At the r2SCAN+U level, UWO5 (P2221) shows an electron density of states mass of 5.7 m_e, an effective density of conduction states at 300 K of 3.4e+20 per cm³, a distance to the next conduction band of its spin of 0.23 eV, a distance to the conduction bottom of the other spin of 0.03 eV, a hole mass of 2.9 m_e and a hole density of states mass of 4.3 m_e. At the DFT-r2SCAN level, LaCu4Sb3 (P4/mmm) shows an electrons per atom (filled shells, La 5d) of 2.2, a band centre from the Fermi level (filled shells, La 5d) of -2.96 eV, an electrons per atom (filled shells, La 4f) of 0.2, a band centre from the Fermi level (filled shells, La 4f) of -1.55 eV, an electrons per atom (filled shells, Cu 3d) of 9.8 and a band centre from the Fermi level (filled shells, Cu 3d) of -3.46 eV. According to DFT-r2SCAN, MgPd$_3$Zn$_2$ (P4/mmm) has a field gradient Vzz (Mg) of -0.63 ×10²¹ V/m², a field gradient's asymmetry (Mg) of 0.00, a quadrupole coupling size (Mg) of 3.05 MHz, a highest NQR line (Mg) of 0.914 MHz, a field gradient Vzz (Zn) of -1.69 ×10²¹ V/m² and a field gradient's asymmetry (Zn) of 0.00. According to DFT-r2SCAN, Sc$_3$Ni (Pnma) has a colour CIELAB (L*) of 77, a colour CIELAB (a*) of 1, a colour CIELAB (b*) of 2 and a colour CIELAB (C*) of 2.